{"formula": "Ca₂YNi", "sg": "Cmcm, no. 63", "case": "start: PBEsol", "xc": "G₀W₀@PBEsol", "electron lifetime at 2 eV (G0W0 on PBEsol) [fs]": 2.9, "electron inelastic mean free path at 2 eV (G0W0 on top of PBEsol) [nm]": 0.7, "PBEsol+G0W0 quasiparticle lifetime of holes 2 eV below the Fermi level [fs]": 3.3, "hole inelastic mean free path at 2 eV (G0W0 on top of PBEsol) [nm]": 0.6, "electron inelastic mean free path at 5 eV (G0W0 on top of PBEsol) [nm]": 0.2}
{"formula": "IrAl₄", "sg": "C2/m, no. 12", "case": "start: PBEsol", "xc": "G₀W₀@PBEsol", "electron lifetime at 2 eV (G0W0 on PBEsol) [fs]": 15.4, "electron inelastic mean free path at 2 eV (G0W0 on top of PBEsol) [nm]": 9.1, "PBEsol+G0W0 quasiparticle lifetime of holes 2 eV below the Fermi level [fs]": 8.6, "hole inelastic mean free path at 2 eV (G0W0 on top of PBEsol) [nm]": 4.4, "electron inelastic mean free path at 5 eV (G0W0 on top of PBEsol) [nm]": 2.5}
{"formula": "Sc₂NS", "sg": "R-3m, no. 166", "case": "start: PBEsol", "xc": "G₀W₀@PBEsol", "electron lifetime at 2 eV (G0W0 on PBEsol) [fs]": 4.5, "electron inelastic mean free path at 2 eV (G0W0 on top of PBEsol) [nm]": 1.5, "PBEsol+G0W0 quasiparticle lifetime of holes 2 eV below the Fermi level [fs]": 19.1, "hole inelastic mean free path at 2 eV (G0W0 on top of PBEsol) [nm]": 7.8, "electron inelastic mean free path at 5 eV (G0W0 on top of PBEsol) [nm]": 0.4}
{"formula": "Fe₃Rh", "sg": "Fm-3m, no. 225", "xc": "G₀W₀@PBEsol", "electron lifetime at 2 eV (G0W0 on PBEsol) [fs]": 3.4, "electron inelastic mean free path at 2 eV (G0W0 on top of PBEsol) [nm]": 1.2, "electron inelastic mean free path at 5 eV (G0W0 on top of PBEsol) [nm]": 1.1, "PBEsol+G0W0 quasiparticle lifetime of holes 2 eV below the Fermi level [fs]": 3.6, "hole inelastic mean free path at 2 eV (G0W0 on top of PBEsol) [nm]": 0.8, "ratio of majority-spin to minority-spin electron inelastic mean free paths at 2 eV (G0W0 on PBEsol)": 23.5}